Simulation summary

Formula	Space group	Method	Magnetic moment [μB/atom]
Nb2MnFe	Fm-3m	DFT (r2SCAN)	0.00
Y4US7	Cm	DFT (r2SCAN)	0.00
Sc5InAl2	I4/mcm	DFT (r2SCAN)	0.14
Ca2FeNi3Ge4	P-4m2	DFT (r2SCAN)	0.00
RhPtZnIn	F-43m	DFT (r2SCAN)	0.04
YbPd	Pnma	DFT (r2SCAN)	0.00
MnRhPdIn	I-4m2	DFT (r2SCAN)	0.00
Mn2Ir5SnB2	P4/mbm	DFT (r2SCAN)	0.00
MgCoIn2	Imm2	DFT (r2SCAN)	0.00
Ni5Ru	Pmmn	DFT (r2SCAN)	0.94
TlIn2TiI6	P1	r²SCAN+U+rVV10	0.10
Sc2Co2Sn	Immm	DFT (r2SCAN)	0.22
GdCuSn	P6_3mc	DFT (r2SCAN)	0.00
La3InSn2	Pnma	DFT (r2SCAN)	0.00
Mn3Pd2Au6	C2/m	DFT (r2SCAN)	1.22
LaCeTi2O6	Pmn2_1	r²SCAN+U	0.30
MnCo2InC	P4/mmm	DFT (r2SCAN)	0.00
Cs2Mn3S4	Ibam	r²SCAN+rVV10	0.00
Mn15SnO24	R-3	r²SCAN+U	1.52
Gd3Ru	Pnma	DFT (r2SCAN)	5.67
TaV2Mn3	P4/mmm	DFT (r2SCAN)	0.00
GdOS	Cmce	DFT (r2SCAN)	0.00
Fe2P2O7·2H2O	P2_1/c	r²SCAN+U	0.00
AgPb5Br12	C2/m	r²SCAN+rVV10	0.00
Ni15RhZn4	P4/mmm	DFT (r2SCAN)	0.42
Li2CeCoH8	P-3m1	DFT (r2SCAN)	0.08
NaCuPtO4	Imma	DFT (r2SCAN)	0.00
La3Fe2Ga9	Immm	DFT (r2SCAN)	0.00
NaCeSiS4	P2_1/m	DFT (r2SCAN)	0.00
Pb2CoNpO8	Cmmm	r²SCAN+U	0.00
C17H13ClCuN4O4	P-1	r²SCAN+rVV10	0.03
Ac2MnNpO8	P-1	DFT (r2SCAN)	0.00